{"compound": "tetragonal Ba2ZrSnO6", "space_group": "No. 123", "system": "-1.5% isotropic strain within the (100) plane", "method": "WC", "energy relative to the unstrained cell [meV/atom]": 7.685, "mean in-plane stress, positive in tension [GPa]": -5.827}
{"compound": "orthorhombic LuVHg", "space_group": "No. 42", "system": "-2% isotropic strain within the (010) plane", "method": "MACE-MPA-0 (machine-learned potential)", "energy relative to the unstrained cell [meV/atom]": 7.445, "mean in-plane stress, positive in tension [GPa]": -3.026}